Calculated properties

* InGaZnO<sub>4</sub> in a low-density amorphous state at 5.24 g/cm³, Ga atom (neighbours O at 1.84, 1.85, 1.89 and 1.97 Å; nearest metal In at 3.06 Å; 1.76 Å from the defect) at an O vacancy (charge +1; the missing O was bonded to 2 Ga and 1 Zn; nearest metals Ga at 1.8 Å, Ga at 1.8 Å, Zn at 2.2 Å, Ga at 3.2 Å and In at 3.4 Å): HSE06 on r²SCAN geometries (remark: a learned potential made the glass; this form is never the stable one in HSE06) integrated s spin density within the atom's PAW sphere 0.017 electrons, p component of the local spin magnetization in the PAW sphere 0.026 electrons, d-projected spin population within the atomic PAW sphere 0.012 electrons